1. hexagonal La2O3, defect pair of a Ge dopant on a La site and a La vacancy (GeLa–VLa), q = -2: r²SCAN (remark: such values missed their lab check, which had only other elements) initial-state La 3d binding-energy shift from the perfect crystal (one atom 3.2 Å from the defect's centre) -0.12 eV, initial-state La 3d binding-energy shift from the perfect crystal (one atom 3.3 Å from the defect's centre) -0.11 eV, initial-state La 3d binding-energy shift from the perfect crystal (one atom 5.9 Å from the defect's centre) -0.51 eV